First-principles data

Calculations on Ag2GeTe3 [Cmc21] with AM05 (remark: doubtful: it includes the strain energy of another functional's geometry) yield a ΔHf of 0.0 eV per atom.
With OFR2, we obtain for Al2In3N2As3 [R3m] a ΔHf of -0.2 eV per atom.
Calculations on thallium indium sulfide (Tl7InS4) [P3m1] with PET-MAD-S 1.6 (machine-learned potential) yield a ΔHf of -0.5 eV per atom.
Calculations on copper barium fluoride (CuBaF3) [Pm-3m] with PBEsol yield a ΔHf of -2.5 eV per atom.
With r2SCAN, we obtain for Pb5C3Ge2 [I-4m2] a ΔHf of 1.0 eV per atom.
Calculations on Li6PO5I [F-43m] with WC yield a ΔHf of -2.3 eV per atom.
Calculations on strontium copper bismuth selenide (SrCuBiSe3) [P21/m] with r2SCAN yield a ΔHf of -1.0 eV per atom.
With MS-B86bl, we obtain for GaTi3C2 MAX phase a ΔHf of -0.9 eV per atom.
Calculations on titanium niobium fluoride (TiNbF6) [Fm-3m] with TPSS (remark: doubtful: it includes the strain energy of another functional's geometry) yield a ΔHf of -3.0 eV per atom.
Calculations on the Sc-Hf-Rh-Zn compound ScHfRhZn [P4mm] with PET-OMAD-S (machine-learned potential) yield a ΔHf of -0.6 eV per atom.
Calculations on CaMgZn2Al [I-4m2] with LDA yield a ΔHf of -0.2 eV per atom.
Calculations on Pb2HfTiO6 [Imm2] with PBEsol yield a ΔHf of -2.4 eV per atom.
Calculations on calcium strontium iodide (Ca2SrI6) [P-62m] with HSE06 yield a ΔHf of -1.8 eV per atom.
With optB86b-vdW, we obtain for the Ca-Pt-Rh compound Ca2Pt3Rh [R-3m] a ΔHf of -0.9 eV per atom.
With LDA, we obtain for HgCu2Br2ClI [P1] (remark: doubtful: it includes the strain energy of another functional's geometry) a ΔHf of -0.5 eV per atom.
Calculations on BaSr2CaSe4 [P2/m] with PBEsol yield a ΔHf of -2.0 eV per atom.